Task: estimate the HISS result for a regular Si-Si bond with added 2 F near the interface of SiO2 on relaxed Si0.5Ge0.5(001) (0.7 Å deep in Si0.5Ge0.5, measured from interface 2) (remark: one site in one model; shallow levels aren't counted).
Answer: stable charge state q for EF anywhere in the Si0.5Ge0.5 band gap 0.00 e